Computed values

* initially bare RuAl(110), after adsorbing 8.0 N per nm², 1.00 nm² cell: r2SCAN+rVV10 (remark: from a provisional projection; r2SCAN+rVV10's magnetism here may be an artefact; this coverage is unstable against its neighbours, or a lower structure was missed) average Al-Ru back-bond ICOHP before surface modification (bonds that stay intact, surface Al that receives 2 added N) -1.89 eV, final-state average ICOHP of the unbroken back bonds to Ru of surface Al atoms having 2 added N neighbours -1.35 eV
* initially bare Ru(0001), after adsorbing 4.0 S per nm², 0.76 nm² cell: r2SCAN+rVV10 (remark: from a provisional projection) mean ICOHP of the intact Ru–Ru back bonds before modification, for surface Ru bonded to 1 S of the added atoms -1.57 eV, post-modification mean ICOHP of surviving Ru-Ru back bonds at surface Ru bonded to 1 added S -1.48 eV